DFT results

r2SCAN+U shifted to the HSE06 gap predicts that Mg14CoFeO16 (#123) has a refractive index perpendicular to the c axis at 589 nm of 1.76 and a n_c(589 nm) of 1.78.
r2SCAN+rVV10 shifted to the HSE06 gap gives C7H9NO4S (#2) a n(589 nm) at 34° from c of 1.59, a real part of the refractive index at 589 nm with the electric field 43° off the b axis of 1.84 and a n(589 nm) at 60° from c of 1.93.
r2SCAN+U shifted to the HSE06 gap gives Ag2FeInO4 (#164) a refractive index perpendicular to the c axis at 589 nm of 2.52 and a n_c(589 nm) of 2.36.
r2SCAN shifted to the HSE06 gap predicts that Cs2YbP2O7 (#8) has a refractive index at 589 nm normal to the ab plane of 1.70, a refractive index n along [010] at λ = 589 nm of 1.72 and a refractive index at 589 nm for light polarized along a of 1.73.
r2SCAN shifted to the HSE06 gap gives K6Cu2O5 (C2/m) a n(589 nm) at 43° from c of 1.65, a refractive index n along [010] at λ = 589 nm of 1.75 and a n (λ = 589 nm, E at 40° to a) of 2.04.
r2SCAN shifted to the HSE06 gap predicts that LaAcMgO4 (#63) has a refractive index at 589 nm for light polarized along a of 2.04, a refractive index n along [010] at λ = 589 nm of 2.11 and a n_c(589 nm) of 2.04.
r2SCAN shifted to the HSE06 gap gives Li2IrCuH6 (#164) a refractive index perpendicular to the c axis at 589 nm of 1.99 and a n_c(589 nm) of 2.27.
r2SCAN+rVV10 shifted to the HSE06 gap predicts that RbTlPu2Cl8 (#10) has a n (λ = 589 nm, E at 30° to a) of 1.66, a refractive index n along [010] at λ = 589 nm of 1.73 and a n(589 nm) at 29° from c of 1.76.
r2SCAN shifted to the HSE06 gap gives BaPaNbO6 (#163) a refractive index perpendicular to the c axis at 589 nm of 2.06 and a n_c(589 nm) of 1.89.
r2SCAN+rVV10 shifted to the HSE06 gap predicts that C7H10ClN3O3S (#2) has a n (λ = 589 nm, E at 15° to a) of 1.59, a n(589 nm) at 14° from c of 1.74 and a real part of the refractive index at 589 nm with the electric field 17° off the b axis of 1.85.
r2SCAN+rVV10 shifted to the HSE06 gap gives C11H15N5O3S (P21) a refractive index n along [010] at λ = 589 nm of 1.59, a n (λ = 589 nm, E at 26° to a) of 1.88 and a n(589 nm) at 35° from c of 1.98.
r2SCAN+rVV10 shifted to the HSE06 gap predicts that K3Na3ScCl8 (#166) has a refractive index perpendicular to the c axis at 589 nm of 1.63 and a n_c(589 nm) of 1.66.
r2SCAN+rVV10 shifted to the HSE06 gap predicts that C10H7BrClNO (P-1) has a real part of the refractive index at 589 nm with the electric field 16° off the b axis of 1.64, a n (λ = 589 nm, E at 24° to a) of 1.95 and a n(589 nm) at 20° from c of 2.32.
r2SCAN+U shifted to the HSE06 gap predicts that Y2MnPdO6 (#14) has a refractive index at 589 nm normal to the ab plane of 4.07, a refractive index at 589 nm for light polarized along a of 5.03 and a refractive index n along [010] at λ = 589 nm of 5.30.
r2SCAN+rVV10 shifted to the HSE06 gap gives Ag2HgSiTeSe3 (Cm) a refractive index n along [010] at λ = 589 nm of 3.08, a n(589 nm) at 49° from c of 3.23 and a n (λ = 589 nm, E at 15° to a) of 3.49.
r2SCAN+U shifted to the HSE06 gap predicts that CsIn2CrF6 (#58) has a refractive index at 589 nm for light polarized along a of 1.76, a refractive index n along [010] at λ = 589 nm of 1.81 and a n_c(589 nm) of 1.82.
r2SCAN+rVV10 shifted to the HSE06 gap predicts that Sr6Sb3As (#14) has a n (λ = 589 nm, E at 4° to a) of 3.50, a refractive index at 589 nm nearly normal to the ab plane of 3.71 and a refractive index n along [010] at λ = 589 nm of 3.89.
r2SCAN shifted to the HSE06 gap gives MgZn2BeO4 (#121) a refractive index perpendicular to the c axis at 589 nm of 1.82 and a n_c(589 nm) of 1.84.
r2SCAN+rVV10 shifted to the HSE06 gap gives CH3EuO7S (#76) a refractive index perpendicular to the c axis at 589 nm of 1.88 and a n_c(589 nm) of 1.82.
r2SCAN shifted to the HSE06 gap predicts that Cu2ICl (I-42d) has a refractive index perpendicular to the c axis at 589 nm of 2.27 and a n_c(589 nm) of 2.28.
r2SCAN shifted to the HSE06 gap predicts that Rb2K3PuO6 (#12) has a n (λ = 589 nm, E at 22° to a) of 1.91, a refractive index n along [010] at λ = 589 nm of 1.92 and a n(589 nm) at 44° from c of 1.94.
r2SCAN shifted to the HSE06 gap gives NaTbSiS4 (#11) a refractive index at 589 nm nearly normal to the ab plane of 2.25, a refractive index n along [010] at λ = 589 nm of 2.28 and a n (λ = 589 nm, E at 10° to a) of 2.34.
r2SCAN+rVV10 shifted to the HSE06 gap gives KLiPuCl6 (P-31c) a refractive index perpendicular to the c axis at 589 nm of 1.76 and a n_c(589 nm) of 1.72.
r2SCAN+rVV10 shifted to the HSE06 gap gives gold(I,III) chloride (#2) a n (λ = 589 nm, E at 26° to a) of 2.65, a real part of the refractive index at 589 nm with the electric field 12° off the b axis of 2.18 and a n(589 nm) at 9° from c of 3.54.
r2SCAN+rVV10 shifted to the HSE06 gap predicts that CsCuPaTe3 (#63) has a refractive index at 589 nm for light polarized along a of 2.78, a refractive index n along [010] at λ = 589 nm of 2.54 and a n_c(589 nm) of 2.88.
r2SCAN shifted to the HSE06 gap gives K3Ti2NbO8 (#164) a refractive index perpendicular to the c axis at 589 nm of 1.93 and a n_c(589 nm) of 2.05.
r2SCAN shifted to the HSE06 gap with spin–orbit coupling gives bismuth fluoride (#62) a refractive index at 589 nm for light polarized along a of 1.95, a refractive index n along [010] at λ = 589 nm of 1.93 and a n_c(589 nm) of 1.89. In the lab, BiF3 (cubic, Fm-3m) shows a refractive index of 1.74 (at 589 nm). In the lab, BiF3 (phase not stated) shows a refractive index of 1.74 (at 589 nm).
r2SCAN+rVV10 shifted to the HSE06 gap gives C8H12FNO4S (#2) a real part of the refractive index at 589 nm with the electric field 39° off the b axis of 1.55, a n(589 nm) at 47° from c of 1.67 and a n (λ = 589 nm, E at 24° to a) of 1.78.
r2SCAN shifted to the HSE06 gap with spin–orbit coupling gives ScNbIr2Bi2 (Pmn21) a refractive index at 589 nm for light polarized along a of 5.38, a refractive index n along [010] at λ = 589 nm of 5.32 and a n_c(589 nm) of 5.39.
r2SCAN shifted to the HSE06 gap gives AcMgTcO6 (#149) a refractive index perpendicular to the c axis at 589 nm of 2.63 and a n_c(589 nm) of 2.73.
r2SCAN+U+rVV10 shifted to the HSE06 gap predicts that CsMn2SbCl8 (#155) has a refractive index perpendicular to the c axis at 589 nm of 1.95 and a n_c(589 nm) of 2.03.
r2SCAN+U shifted to the HSE06 gap predicts that lithium vanadium oxyfluoride (#12) has a n(589 nm) at 7° from c of 1.78, a refractive index (589 nm, nearly ⊥ bc plane) of 1.96 and a refractive index n along [010] at λ = 589 nm of 2.31.